1. cubic Ag3 Au1 S1 Se1 (space group #199): HSE06 computed direct gap E_g^dir 1.01 eV, computed energy gap including spin-orbit interaction 1.02 eV, computed E_g^dir (with SOC) 1.02 eV
2. cubic O7 Sc2 V2 (space group #227): HSE06 computed direct gap E_g^dir 2.69 eV
3. rhombohedral Bi2Te3 (space group R-3m): GW (G₀W₀@r2SCAN) computed direct gap E_g^dir 0.88 eV, spectral weight of the quasiparticle peak at the VBM 0.76, renormalisation factor Z at the conduction-band minimum 0.78; vs experimental value: smallest direct gap 0.18 eV
4. tetragonal K1 Tb1 Te4 (space group #125): r2SCAN+rVV10 (remark: 4f levels left out) computed direct gap E_g^dir 1.24 eV, computed energy gap including spin-orbit interaction 0.28 eV, computed E_g^dir (with SOC) 1.17 eV
5. triclinic C14H10Cl2N2O (space group #2): HSE06 computed direct gap E_g^dir 3.78 eV, computed energy gap including spin-orbit interaction 3.78 eV
6. cubic F6 Rb3 Y1 (space group #225): HSE06 computed direct gap E_g^dir 7.88 eV, computed energy gap including spin-orbit interaction 7.83 eV
7. SmTbBr3 (space group C2/m): HSE06 (remark: 4f levels left out) computed direct gap E_g^dir 1.22 eV
8. orthorhombic Ge1 I3 Rb1 (space group #19): r2SCAN+rVV10 computed direct gap E_g^dir 2.49 eV, computed energy gap including spin-orbit interaction 2.25 eV
9. tetragonal Ce1 F2 La1 Se2 (space group #99): HSE06 computed direct gap E_g^dir 1.88 eV
10. tetragonal Gd1 Li1 Se2 (space group #141): r2SCAN computed direct gap E_g^dir 2.09 eV
11. tetragonal F6 Mn4 O1 (space group #137): HSE06 computed direct gap E_g^dir 4.11 eV
12. monoclinic Br8 Ca1 Fe2 (space group #12): r2SCAN+U+rVV10 computed direct gap E_g^dir 2.11 eV
13. trigonal Cs2 O3 Po1 (space group #150): HSE06 computed direct gap E_g^dir 4.63 eV, computed energy gap including spin-orbit interaction 4.36 eV, computed E_g^dir (with SOC) 4.49 eV
14. trigonal As2 Bi1 O8 Rb3 (space group #164): HSE06 computed direct gap E_g^dir 4.54 eV, computed energy gap including spin-orbit interaction 3.50 eV, computed E_g^dir (with SOC) 4.03 eV
15. monoclinic F1 K5 O13 Si4 Y2 (space group #11): HSE06 computed direct gap E_g^dir 6.19 eV, computed energy gap including spin-orbit interaction 6.17 eV
16. triclinic C30H28Co2N6O10 (space group #2): HSE06 computed direct gap E_g^dir 3.66 eV
17. monoclinic Ag3 Cl1 F5 (space group #12): HSE06 computed direct gap E_g^dir 1.12 eV
18. rhombohedral Br6 Hf1 In2 (space group #148): HSE06 computed direct gap E_g^dir 3.54 eV, computed energy gap including spin-orbit interaction 3.30 eV, computed E_g^dir (with SOC) 3.50 eV
19. monoclinic Fr1 In1 P2 S7 (space group #5): HSE06 computed direct gap E_g^dir 3.15 eV, computed energy gap including spin-orbit interaction 3.12 eV, computed E_g^dir (with SOC) 3.14 eV
20. monoclinic K2 Np1 Pu1 S4 (space group #10): HSE06 computed direct gap E_g^dir 1.45 eV
21. Nd3Ga5O12 garnet: HSE06 (remark: 4f levels left out) computed direct gap E_g^dir 4.97 eV
22. orthorhombic F1 Ge1 N1 (space group #36): r2SCAN+rVV10 computed direct gap E_g^dir 3.49 eV
23. triclinic Co5 Mg1 O28 P8 (space group #2): HSE06 computed direct gap E_g^dir 1.48 eV
24. Rb2YNpSe4 (space group P2/m): HSE06 computed direct gap E_g^dir 1.60 eV